We ran r2SCAN meta-GGA on Ni$_3$Cu$_3$Fe in I4mm, no. 107 and found that its minimum optical phonon frequency ω$_{min}$ at the Γ point (imaginary modes negative) is 86.29 cm⁻¹.